PET-MAD-S 1.6 (machine-learned potential) predicts that a two-dimensional (2D) nanosheet of Hf6Ta2TeSSe14 has an energy of mixing from Hf3TaSSe7 and Hf3TaTeSe7 as such sheets of -0.120 meV/atom.